{"compound": "ZrSi2", "space_group": "Cmcm", "system": "B on Si's site, the 4c Si site whose nearest neighbor is Si at 2.60 Å", "method": "PBEsol", "remark": "not checked against measurements", "formation energy relative to the most stable B site in the extreme Si-rich limit, where a native defect has zero formation energy [eV]": 1.57}